| Crystal | Symmetry | Method | Remark | Net magnetic moment [μB per atom] |
|---|---|---|---|---|
| Rb<sub>3</sub>Na<sub>2</sub>Ni<sub>2</sub>F<sub>12</sub> | R3m | r²SCAN+U | - | 0.16 |
| TiSi<sub>2</sub> | P6<sub>4</sub>22 | r²SCAN | - | 0.00 |
| LuOF | R-3m | r²SCAN+rVV10 | - | 0.00 |
| BaUS3 | Pnma | PBE | - | 0.40 |
| NaLiP<sub>2</sub>O<sub>6</sub> | C2 | HSE06 | - | 0.00 |
| CsTl2InF6 | R3 | PBE0 | - | 0.00 |
| Nb<sub>4</sub>TcRu<sub>3</sub> | Im-3m | PBE | - | 0.00 |
| CsAgCoF6 | C2/c | r²SCANh | - | 0.00 |
| Mn<sub>3</sub>Cu<sub>4</sub>As<sub>3</sub> | Cmcm | r²SCAN+rVV10 | - | 0.00 |
| NaMgMn<sub>2</sub>O<sub>4</sub> | P-1 | r²SCAN+U | - | 0.00 |
| U4BN4 | Cmcm | r²SCAN | - | 0.00 |
| K<sub>2</sub>YIO<sub>6</sub> | Fm-3m | PBE | - | 0.00 |
| HoGaO<sub>3</sub> | Cmcm | r²SCAN | 4f moments left out | 0.00 |
| CoTcO4 | C2/m | r²SCAN+U | - | 0.00 |
| orthorhombic RbLi2F3 | Pbcn, no. 60 | r²SCAN | - | 0.00 |
| GaCrSe<sub>2</sub> | Fd-3m | PBE | - | 0.76 |
| MnB<sub>4</sub> | Pnnm | PBE | - | 0.00 |
| Cs<sub>2</sub>KYbF<sub>6</sub> | Fm-3m | r²SCAN | - | 0.10 |
| elpasolite Cs<sub>2</sub>LiLaBr<sub>6</sub> | - | HSE06 | - | 0.00 |
| NaCaGa<sub>4</sub>As<sub>4</sub> | P-3m1 | r²SCAN | - | 0.00 |
| RbV(CO3)2 | R-3m | r²SCAN+rVV10 | - | 0.00 |
| BaMn<sub>4</sub>O<sub>5</sub> | Immm | r²SCAN+U | - | 0.00 |
| Nb<sub>2</sub>Co<sub>3</sub>Be<sub>12</sub>Ga<sub>2</sub> | R-3m | r²SCAN | - | 0.00 |
| Cs<sub>2</sub>PdICl<sub>5</sub> | I4mm | r²SCAN+rVV10 | - | 0.00 |
| LiTaF<sub>6</sub> | Fm-3m | HSE06 | - | 0.00 |
| TbSF | Pnma | PBE | 4f moments left out | 0.00 |
| RbAgCl<sub>3</sub> | I4/mmm | HSEsol | - | 0.00 |
| tavorite-type Fe(SO4)(OH) | C2/c | r²SCAN+U | - | 0.00 |
| Li4BN2(N3) | P4/mmm | r²SCAN+rVV10 | - | 0.00 |
| K<sub>2</sub>ZnSiTe<sub>4</sub> | C222 | r²SCAN | - | 0.00 |
| PbFeO(BO<sub>3</sub>) | Pnma | r²SCAN | - | 0.00 |
| K5Ni2O6 | C2 | r²SCAN | - | 0.00 |